First-principles data

When the gas-phase ion-pair formation e⁻ + AlH3(py) → AlH2(py)⁺ + H⁻ + e⁻ (py: pyridine) is calculated with B2GP-PLYP-D3(BJ)//ωB97X-D3(BJ) (remark: not checked against measurements), the thermochemical reaction threshold ΔE(0 K) is 7.98 eV.
We ran transition-state theory on optB88-vdW//r²SCAN+rVV10 on the reaction O-[C5H13O2Si]* + MoO2Cl2 → O-MoOCl2(O[C5H13O2Si])* at a full inhibitor layer of trimethoxy(propyl)silane (bound by Si(nPr)(OMe)3 + H* → SiC5H13O2* + CH4O; 2.0 per nm²) on amorphous TiO2 surface with an OH density of 4.1 nm⁻² (supercell area 1.46 nm², p_gas = 10 Pa) (remark: not checked against measurements; an unconfirmed saddle; one patch of a glass that a learned potential made; with estimated vibrations) and found that its log10 of the rate constant from the adsorbed state in s⁻¹ at 400 °C is -1.5.
We ran RPBE//r²SCAN+rVV10 on the etch step *WO2 + *O → WO3(g) (the W is an adatom, and takes O from the terrace) on W(110) with 0.9 O/nm² on the terrace (1.13 nm² slab cell) (remark: not checked against measurements) and found that its reaction energy including product desorption is 5.28 eV, its reaction energy with the products still adsorbed is 1.06 eV, its energy to desorb the gaseous product is 4.22 eV, its ΔEr to the lowest-energy adsorbed product found is 0.48 eV and its energy cost of releasing the gaseous product from its lowest adsorbed form found is 4.79 eV.
When a Ga atom (bonded to 5 O; 3.16 Å from the defect) at an O vacancy holding one H (charge -1; as H on metal; the missing O was bonded to 2 Ga and 2 Zn; nearest metals Zn at 1.3 Å, Zn at 1.6 Å, Ga at 2.3 Å, In at 2.8 Å and Ga at 3.2 Å) in a-InGaZnO4 cooled at a rate of 3 × 10¹² K/s is calculated with r²SCAN (remark: not checked against measurements; a learned potential made the glass; it may ionize in a larger cell; metals trap two of the electrons, and in HSE06 such forms are almost never as stable as charge +1; without the cell's charged background, about 0.2 eV higher per unit of positive charge; with the core hole its sign may differ), the Ga 1s binding energy shift in the initial-state approximation, relative to the Ga mean in the pristine film is -0.24 eV and the initial-state Ga 1s core-level binding energy shift relative to the same atom in the defect-free structure is -0.16 eV.